Q: What does rev-vdW-DF2 give for an ordered monolayer of the phosphonic acid C12H24F3O3P (R-PO(OH)2 → RPO3H* + H*, R = 12,12,12-trifluorododecyl, H* on a surface anion) on bare monoclinic WO3(001) (3.69 molecules per nm², 2 per cell) (remark: this kind of calculation missed its lab check; such changes were mostly too negative; protons moved, so the layer isn't quite the equation's product)?
A: The change in work function on coating (the step in the vacuum level, with no band bending) is -0.74 eV.